First-principles data

Sn2PdCoTe2 (space group P2_1/c, No. 14) by DFT (r2SCAN) => bulk modulus 89 GPa
TcWV6Cu4O24 (space group P2_1/c, No. 14) by r2SCAN+U+rVV10 => bulk modulus 139 GPa
Pd4Hf3As4 (space group Pm, No. 6) by DFT (r2SCAN) => bulk modulus 137 GPa
Cu9O10 (space group P2_1/c, No. 14) by r2SCAN+U+rVV10 => bulk modulus 140 GPa